DFT results

Ca₂SnTe₃ (P3̄m1) was studied in rev-vdW-DF2, where its calculated direct band gap equals 1.141 eV.

RbNaH2I4 (I222) was studied in HSE06 hybrid DFT, where its calculated direct band gap equals 4.579 eV, its directionally averaged hole effective mass (harmonic mean) equals 0.869 m_e, its Voigt–Reuss–Hill shear modulus equals 2.74 GPa, its Young's modulus (Voigt–Reuss–Hill average) equals 7.28 GPa, its Poisson's ratio (Voigt–Reuss–Hill average) equals 0.329 and its longitudinal sound speed in the polycrystalline material equals 1.775 km/s.

ZnHg2SeTe2 (P3m1) was studied in HSE06 hybrid DFT, where its calculated direct band gap equals 0.169 eV.

aluminum antimonate (AlSbO₄) (Cmcm) (keeping the AlAsO₄ lattice) was studied in SCAN0, where its calculated direct band gap equals 4.478 eV.

Within SCAN0, SnSi₅ (I4̄m2) (external pressure of 1.5 GPa) is found to have a calculated direct band gap of 1.741 eV.

Within HLE17, Mg₂BrI₃ (Pm) (+1.5% strain applied along the [010] axis) is found to have a calculated direct band gap of 4.497 eV.

Hg₃NI₃ (Pm) was studied in r2SCAN meta-GGA, where its calculated direct band gap equals 0.278 eV.

KAgTiF₆ (P312) was studied in HSE06 hybrid DFT, where its calculated direct band gap equals 4.641 eV.

NaGaSe₂O₈ (C2/m) (keeping the AgGaSe₂O₈ lattice) was studied in DFT (PBEsol), where its calculated direct band gap equals 2.856 eV.

Within revM06, BiGaO₃ (Cm) ((001) plane strained biaxially by +2%) is found to have a calculated direct band gap of 6.241 eV.

Within SCAN, RbHBrI (Pm) (on the lattice of CsHBrI) is found to have a calculated direct band gap of 4.250 eV.

Within DD-r²SCANH, Sr₂ScNbO₆ (Fm3̄m) (keeping the Ba₂ScNbO₆ lattice) is found to have a calculated direct band gap of 4.892 eV.